monoclinic GaAgCa in C2/m by r²SCAN -> states at the Fermi level per eV per atom of its element (Ca 3d) 0.38, states at the Fermi level per eV per atom of its element (Ag 4d) 0.044, states at the Fermi level per eV per atom of its element (Ga 4s) 0.036, states at the Fermi level per eV per atom of its element (Ga 4p) 0.49